Q: What does r2SCAN give for monoclinic Ga$_{2}$AlTi$_{6}$N$_{3}$ [C2/m, #12] (C2/m order with 67% unlike pairs)?
A: The cell parameter a is 5.169 Å, the unit cell dimension b is 8.954 Å, the c lattice constant is 6.960 Å, the D$_{calc}$ is 5.275 g/cm^3 and the mean NN distance is 2.257 Å.

Task: estimate the SevenNet-l3i5 (machine-learned potential) result for BaAl2Sn2O8 [P-3].
Answer: minimum optical phonon frequency ω$_{min}$ at the Γ point (imaginary modes negative) 57.46 1/cm

Task: estimate the PBEsol result for tetragonal MoLaO$_{4}$ [I4$_{1}$/amd, #141].
Answer: mean atomic volume 16 Å³ per atom

Task: estimate the HSE06 result for orthorhombic CdSiAs$_{2}$ [Pmn2$_{1}$, #31].
Answer: density of states N(E) averaged over approximately E$_{F}$ ± 0.4 eV 0.076 states/eV per atom

Q: What does r2SCAN give for orthorhombic AlGa$_{2}$Sb$_{2}$As [C222$_{1}$, #20]?
A: The mean atomic volume is 27 Å³ per atom.

Task: estimate the PBEsol result for tetragonal Co$_{2}$Ta$_{3}$ [I4/mmm, #139].
Answer: elastic modulus C$_{33}$ 273.2 GPa, elastic modulus C$_{44}$ 82.44 GPa, ν$_{VRH}$ 0.365, longitudinal acoustic velocity (polycrystalline average) 4.563 km/s, polycrystalline transverse sound velocity 2.103 km/s and θ$_{D}$ from the mean sound velocity 288.1 K

Q: What does HSE12s give for orthorhombic CoPtFeMn [Imm2, #44] (remark: doubtful: it relaxed to a cell whose proportions differ from the given one's by over 8%)?
A: The magnetic moment is 0.0 μB per atom.

Q: What does HSE06 give for Al7P2As3Bi2 [R3m] (+1.6% biaxial strain in the (0001) plane)?
A: The calculated bandgap energy is 0.4 eV.

Task: estimate the PBEsol result for LiAgPb2S3 [Cm] (on the lattice of NaLiPb2S3).
Answer: isotropic shear modulus μ (Hill approximation) 14.23 GPa, modulus of elasticity (Hill average) 34.61 GPa, ν$_{VRH}$ 0.216, longitudinal acoustic velocity (polycrystalline average) 2.601 km/s and polycrystalline transverse sound velocity 1.565 km/s

Q: What does r2SCAN give for tetragonal Pd$_{6}$PTe$_{2}$ [I4mm, #107] (remark: doubtful)?
A: The c lattice constant is 19.80 Å.

Task: estimate the LDA result for tetragonal InLiGeSe$_{4}$ [I$\bar{4}$, #82] (remark: doubtful: it includes the strain energy of another functional's geometry).
Answer: formation energy per atom -0.6 eV/atom

Q: What does rev-vdW-DF2 give for tetragonal NiSr$_{2}$O$_{2}$Br$_{2}$ [I4/mmm, #139] (spins ferromagnetic)?
A: The cell parameter a is 3.911 Å, the c lattice constant is 17.94 Å, the D$_{calc}$ is 5.153 g/cm^3 and the mean NN distance is 2.476 Å.

Q: What does PBEsol give for tetragonal Ir$_{2}$ZrSi$_{2}$ [I4/mmm, #139]?
A: The elastic modulus C$_{33}$ is 408.4 GPa, the elastic modulus C$_{44}$ is 85.43 GPa, the ν$_{VRH}$ is 0.291, the longitudinal acoustic velocity (polycrystalline average) is 5.723 km/s, the polycrystalline transverse sound velocity is 3.109 km/s and the θ$_{D}$ from the mean sound velocity is 415.6 K.

Task: estimate the revTPSS result for tetragonal ordered Sr$_{0.5}$Ca$_{0.5}$Se$_{2}$ [P4/nbm, #125].
Answer: hole conductivity effective mass (directional harmonic mean) 0.426 m₀ and median optical transition energy E$_{med}$ 4.613 eV

Task: estimate the PET-OMAD-S (machine-learned potential) result for cubic Ga$_{12}$Hf [Fm$\bar{3}$m, #225].
Answer: mean atomic volume 22 Å³ per atom

Task: estimate the HISS result for monoclinic OsS$_{2}$Cl$_{12}$ [C2/m, #12] (on the lattice of OsS2Br12).
Answer: calculated bandgap energy 2.0 eV

Q: What does r²SCAN+rVV10 give for rhombohedral FeIn$_{2}$BiO$_{6}$ [R3, #146] (remark: not the ground state)?
A: The magnetic moment is 0.5 μB per atom.

Q: What does v2-sregTM give for orthorhombic GeCSi$_{6}$ [Cmm2, #35]?
A: The density of states N(E) averaged over approximately E$_{F}$ ± 0.2 eV is 0.043 states/eV per atom.

Task: estimate the r2SCAN result for monoclinic HfTaCr$_{2}$C$_{4}$ [P2/m, #10] (remark: not the ground state).
Answer: mean atomic volume 10 Å³ per atom

Task: estimate the HSE06 result for rhombohedral CdPd$_{6}$ [R$\bar{3}$, #148].
Answer: mean atomic volume 16 Å³ per atom

Q: What does TPSS give for tetragonal Ta$_{2}$SrO$_{6}$ [P4/mmm, #123]?
A: The median optical transition energy E$_{med}$ is 6.276 eV.

Q: What does BEEF-vdW give for WMo2Se2Te4 [P3m1]?
A: The mean atomic volume is 26 Å³ per atom.

Task: estimate the MS2 result for cubic InCs$_{3}$F$_{6}$ [Fm$\bar{3}$m, #225].
Answer: calculated E$_{g}$^dir 6.069 eV

Task: estimate the r2SCAN result for monoclinic RuSr$_{3}$O$_{6}$ [C2/m, #12] (-1.5% uniaxial strain along [100]).
Answer: mean atomic volume 15 Å³ per atom